formula & symmetry & case & functional & calculated band gap [eV] \\
\hline
CsRbCl$_{8}$ & Pc, no. 7 & +1.5% equibiaxial strain in (100) & AM05 & 2.49 \\